DFT results

crystal; space group; case; theory; remark; result
Zr3Rh2IrIn3; P-6; (30-32) surface; DFT-LDA; -; E_surf 1.79 J/m^2
AgMnVO5; Pbam; temperature: 300; r²SCAN+U; without scattering by spins; "phonon thermal conductivity κph in the direction where it is highest, from the Boltzmann equation with r2SCAN+U at 300 K 4.27 W m⁻¹ K⁻¹; average κL at 300 K without isotope scattering (r2SCAN+U, phonon BTE) 3.35 W m⁻¹ K⁻¹; κL along a at 300 K (BTE, r2SCAN+U) 2.66 W m⁻¹ K⁻¹; lattice thermal conductivity along the b axis at 300 K (BTE, r2SCAN+U) 4.27 W m⁻¹ K⁻¹; κph ∥ c (300 K, BTE, r2SCAN with Hubbard U) 3.04 W m⁻¹ K⁻¹"